Simulation summary

[HSE06] ordered Na0.5Li0.5CuS [Pmc2_1, #26]: calculated smallest direct gap = 2.36 eV